crystal; space group; system; functional; electron affinity (EA) [eV]; expt.
wurtzite AlN; P6_3mc; (11-20) surface plane, 9.4 Å thin film; DFT (PBE); 2.70; AlN (P63mc): electron affinity 1.9 eV
Hf2Zr2S4TeSe3; -; freestanding sheet; hybrid DFT (HSE06); 4.97; -
M-YTaO4; C2/c; (010) surface plane, 5.5 Å thin film; DFT (PBE); 3.01; -
α-RbAlF4; P4/mbm; (100) surface plane, 10.4 Å thin film; DFT-LDA; 1.90; -